Calculated properties

At the LAK on r2SCAN geometries level, an O atom (neighbours Zn at 2.02 Å (which has 4 O), Zn at 2.03 Å (4 O), In at 2.11 Å (3 O), In at 2.38 Å (6 O); 1.67 Å from the defect) at an O vacancy (charge +1; the missing O was bonded to 1 In and 3 Zn; nearest metals Zn at 1.9 Å, Zn at 2.4 Å, In at 2.4 Å, Zn at 2.5 Å and In at 3.3 Å) in amorphous In-Zn mixed oxide with a molar In-to-Zn ratio of 2:1 (remark: a learned potential made the glass; this form is never the stable one in HSE06) shows a s-orbital spin population in the atom's PAW sphere of 0.007 electrons and a p component of the local spin magnetization in the PAW sphere of 0.092 electrons.
At the LAK on r2SCAN geometries level, an O atom (neighbours Ga at 1.80 Å (which has 3 O), Zn at 1.97 Å (4 O), Zn at 2.00 Å (4 O); 2.63 Å from the defect) at an O vacancy (charge +1; the missing O was bonded to 2 Ga and 1 Zn; nearest metals Ga at 1.8 Å, Ga at 1.8 Å, Zn at 2.2 Å, Ga at 3.2 Å and In at 3.4 Å) in amorphous InGaZnO4 of low density (5.24 g/cm³) (remark: a learned potential made the glass; this form is never the stable one in HSE06) shows a s-orbital spin population in the atom's PAW sphere of 0.006 electrons and a p component of the local spin magnetization in the PAW sphere of 0.060 electrons.
According to LAK on r2SCAN geometries, a Ga atom (neighbours O at 1.86, 1.89 and 1.91 Å; nearest metal Ga at 3.13 Å; 1.99 Å from the defect) with the most spin in its sphere at an O vacancy (charge +1; the missing O was bonded to 3 Ga; nearest metals Ga at 2.0 Å, Ga at 2.0 Å, Ga at 2.4 Å, In at 3.4 Å and Ga at 3.7 Å) in amorphous In-Ga mixed oxide with a molar In-to-Ga ratio of 1:1 (remark: a learned potential made the glass; it may ionize in a larger cell; this form is never the stable one in HSE06) has a s-orbital spin population in the atom's PAW sphere of 0.181 electrons, a p component of the local spin magnetization in the PAW sphere of 0.115 electrons and an on-site d spin population (PAW sphere) of -0.002 electrons.
At the LAK on r2SCAN geometries level, an O atom (neighbours Ga at 1.90 Å (which has 4 O), In at 2.09 Å (5 O), Ga at 2.15 Å (4 O), In at 2.48 Å (6 O); 2.28 Å from the defect) at an O vacancy (charge +1; the missing O was bonded to 2 In and 2 Ga; nearest metals Ga at 1.8 Å, Ga at 1.9 Å, In at 2.6 Å, In at 2.9 Å and Ga at 3.4 Å) in amorphous In-Ga mixed oxide with a molar In-to-Ga ratio of 2:1 (remark: a learned potential made the glass; this form is never the stable one in HSE06) shows a s-orbital spin population in the atom's PAW sphere of 0.006 electrons and a p component of the local spin magnetization in the PAW sphere of 0.062 electrons.
At the HSE06 on r2SCAN geometries level, an In atom (neighbours O at 2.12, 2.14, 2.17, 2.24 and 2.45 Å; nearest metal Ga at 3.09 Å; 2.21 Å from the defect) with the most spin in its sphere at an O vacancy (charge +1; the missing O was bonded to 2 In and 2 Ga; nearest metals Ga at 2.1 Å, In at 2.2 Å, In at 2.2 Å, Ga at 2.6 Å and Ga at 3.1 Å) in amorphous In-Ga mixed oxide with a molar In-to-Ga ratio of 1:5 (remark: a learned potential made the glass; this form is never the stable one in HSE06) shows a s-orbital spin population in the atom's PAW sphere of 0.073 electrons, a p component of the local spin magnetization in the PAW sphere of 0.034 electrons and an on-site d spin population (PAW sphere) of 0.008 electrons.
At the r²SCAN level, an O atom (neighbours Ga at 1.84 Å (which has 3 O), Ga at 1.88 Å (5 O), Ga at 1.98 Å (3 O); 2.39 Å from the defect) at an O vacancy holding one H (charge 0; as H on metal; the missing O was bonded to 3 Ga; nearest metals Ga at 2.2 Å, Ga at 2.4 Å, Ga at 2.6 Å, Ga at 3.1 Å and Ga at 3.3 Å) in amorphous Ga2O3 (remark: a learned potential made the glass; this form is never the stable one in HSE06) shows a s-orbital spin population in the atom's PAW sphere of 0.009 electrons and a p component of the local spin magnetization in the PAW sphere of 0.050 electrons.
At the r²SCAN level, an O atom (neighbours Ga at 1.82 Å (which has 3 O), Ga at 1.88 Å (4 O), Zn at 2.01 Å (4 O); 1.62 Å from the defect) at an O vacancy (charge +1; the missing O was bonded to 3 Ga; nearest metals Ga at 1.5 Å, Ga at 2.2 Å, Ga at 2.6 Å, Zn at 3.3 Å and Ga at 3.3 Å) in amorphous Ga-Zn mixed oxide with a molar Ga-to-Zn ratio of 2:1 (remark: a learned potential made the glass; this form is never the stable one in HSE06) shows a s-orbital spin population in the atom's PAW sphere of 0.006 electrons and a p component of the local spin magnetization in the PAW sphere of 0.050 electrons.
According to HSE06 on r2SCAN geometries, an H atom (neighbours Zn at 1.70 Å (which has 3 O), In at 2.04 Å (4 O); nearest O at 2.66 and 2.71 Å) at an O vacancy holding one H (charge 0; as H on metal; the missing O was bonded to 1 In, 1 Ga and 1 Zn; nearest metals Ga at 1.7 Å, In at 1.8 Å, Zn at 2.1 Å, Ga at 3.5 Å and Zn at 3.6 Å) in a-In–Ga–Zn–O with cation ratio In:Ga:Zn = 1:4:1 (remark: a learned potential made the glass; it may ionize in a larger cell; this form is never the stable one in HSE06) has a s-orbital spin population in the atom's PAW sphere of 0.073 electrons.
At the r²SCAN level, an In atom (neighbours O at 2.12, 2.13, 2.17, 2.27 and 2.34 Å; nearest metal Ga at 3.02 Å; 2.17 Å from the defect) with the most spin in its sphere at an O vacancy (charge +1; the missing O was bonded to 2 In and 2 Zn; nearest metals Zn at 1.8 Å, In at 2.2 Å, In at 2.5 Å, Zn at 2.6 Å and Ga at 3.3 Å) in a-In–Ga–Zn–O with cation ratio In:Ga:Zn = 1:1:2 (remark: a learned potential made the glass; this form is never the stable one in HSE06) shows a s-orbital spin population in the atom's PAW sphere of 0.042 electrons, a p component of the local spin magnetization in the PAW sphere of 0.038 electrons and an on-site d spin population (PAW sphere) of 0.012 electrons.
At the r²SCAN level, a Zn atom (neighbours O at 1.90, 1.94 and 1.99 Å; nearest metal Zn at 2.91 Å; 1.95 Å from the defect) at an O vacancy holding one H (charge 0; as H on metal; the missing O was bonded to 2 In, 1 Ga and 1 Zn; nearest metals In at 1.7 Å, Zn at 1.9 Å, Ga at 2.5 Å, In at 2.7 Å and Zn at 3.9 Å) in a-In–Ga–Zn–O with cation ratio In:Ga:Zn = 1:2:1 (remark: a learned potential made the glass; this form is never the stable one in HSE06) shows a s-orbital spin population in the atom's PAW sphere of 0.040 electrons, a p component of the local spin magnetization in the PAW sphere of 0.045 electrons and an on-site d spin population (PAW sphere) of 0.008 electrons.
At the LAK on r2SCAN geometries level, a Ga atom (neighbours O at 1.84, 1.87, 1.88 and 1.88 Å; nearest metal Ga at 3.23 Å; 4.31 Å from the defect) at an O vacancy holding one H (charge 0; as H on metal; the missing O was bonded to 2 In and 2 Ga; nearest metals In at 1.7 Å, Zn at 1.8 Å, Ga at 2.2 Å, Ga at 3.2 Å and Ga at 3.6 Å) in amorphous In-Ga-Zn oxide (In:Ga:Zn = 2:3:1) (remark: a learned potential made the glass; it may ionize in a larger cell; this form is never the stable one in HSE06) shows a s-orbital spin population in the atom's PAW sphere of 0.005 electrons, a p component of the local spin magnetization in the PAW sphere of 0.004 electrons and an on-site d spin population (PAW sphere) of 0.001 electrons.
At the LAK on r2SCAN geometries level, an O atom (neighbours Zn at 1.97 Å (which has 4 O), Zn at 1.99 Å (4 O), Zn at 2.00 Å (4 O), Zn at 2.17 Å (5 O); 2.41 Å from the defect) at interstitial H (charge 0; as H on metal; nearest metals Zn at 1.8 Å, Zn at 1.8 Å, Zn at 2.4 Å, Zn at 3.0 Å and Zn at 3.1 Å) in amorphous In-Zn mixed oxide with a molar In-to-Zn ratio of 1:3 (remark: a learned potential made the glass; the structure isn't a minimum in HSE06; this form is never the stable one in HSE06) shows a s-orbital spin population in the atom's PAW sphere of 0.004 electrons and a p component of the local spin magnetization in the PAW sphere of 0.160 electrons.
At the HSE06 on r2SCAN geometries level, a Zn atom (neighbours O at 1.87, 1.96, 2.01 and 2.07 Å; nearest metal Ga at 2.76 Å; 3.25 Å from the defect) at interstitial H (charge 0; as H on metal; nearest metals Zn at 1.8 Å, Zn at 1.9 Å, Zn at 3.0 Å, Ga at 3.2 Å and Zn at 3.3 Å) in amorphous Ga-Zn mixed oxide with a molar Ga-to-Zn ratio of 1:1 (remark: a learned potential made the glass; the structure isn't a minimum in HSE06; this form is never the stable one in HSE06) shows a s-orbital spin population in the atom's PAW sphere of -0.001 electrons, a p component of the local spin magnetization in the PAW sphere of -0.001 electrons and an on-site d spin population (PAW sphere) of 0.003 electrons.
At the HSE06 on r2SCAN geometries level, an O atom (neighbours Zn at 1.91 Å (which has 4 O), Zn at 1.97 Å (4 O), Zn at 2.01 Å (4 O), Ga at 2.15 Å (5 O); 2.49 Å from the defect) at interstitial H (charge 0; as H on metal; nearest metals Zn at 1.7 Å, In at 2.0 Å, Zn at 2.8 Å, Zn at 2.9 Å and Zn at 3.0 Å) in a-In–Ga–Zn–O with cation ratio In:Ga:Zn = 2:1:3 (remark: a learned potential made the glass; the structure isn't a minimum in HSE06; this form is never the stable one in HSE06) shows a s-orbital spin population in the atom's PAW sphere of 0.003 electrons and a p component of the local spin magnetization in the PAW sphere of 0.085 electrons.
According to r²SCAN, an In atom (neighbours O at 2.06, 2.12, 2.21, 2.23, 2.28 and 2.57 Å; nearest metal In at 3.18 Å; 4.34 Å from the defect) at an O vacancy (charge +1; the missing O was bonded to 4 In; nearest metals In at 2.0 Å, In at 2.3 Å, In at 2.4 Å, In at 2.6 Å and In at 3.7 Å) in a-In–Ga–Zn–O with cation ratio In:Ga:Zn = 5:1:3 (remark: a learned potential made the glass; it may ionize in a larger cell; this form is never the stable one in HSE06) has a s-orbital spin population in the atom's PAW sphere of 0.004 electrons, a p component of the local spin magnetization in the PAW sphere of 0.001 electrons and an on-site d spin population (PAW sphere) of 0.000 electrons.
According to HSE06 on r2SCAN geometries, a Zn atom (neighbours O at 1.94, 1.99, 2.06 and 2.24 Å; H at 1.66 Å; nearest metal Zn at 2.76 Å; 1.66 Å from the defect) at interstitial H (charge 0; as H on metal; nearest metals Zn at 1.7 Å, Zn at 1.8 Å, In at 2.8 Å, Zn at 2.9 Å and Zn at 3.3 Å) in amorphous In-Zn mixed oxide with a molar In-to-Zn ratio of 1:2 (remark: a learned potential made the glass; the structure isn't a minimum in HSE06; this form is never the stable one in HSE06) has a s-orbital spin population in the atom's PAW sphere of -0.006 electrons, a p component of the local spin magnetization in the PAW sphere of 0.007 electrons and an on-site d spin population (PAW sphere) of 0.054 electrons.